First-principles data

[LDA on r2SCAN+rVV10 geometries] substrate-free ZrO₂ film 6 cation layers thick, cut parallel to the (1̄11) plane of the monoclinic P21/c crystal, bare film, 1 Zr replaced by Ce per 44 Å², dopants one cation layer below the surface (remark: not checked against measurements): solution energy per Ce from fluorite-type (C1) CeO₂, precipitating monoclinic ZrO₂ = 0.706 eV per Ce, ΔE_vac(doped) − ΔE_vac(undoped) with ΔE_vac taken as dopant-side face minus far face = -0.02 eV